First-principles data

| formula | system | method | total magnetization of the cell [μB] | maximum local spin moment [μB] |
|---|---|---|---|---|
| 2H-silicon carbide | neutral C vacancy, -0.75% biaxial strain in the (0001) plane, 48-atom supercell | r²SCAN | 2 | 0.108 |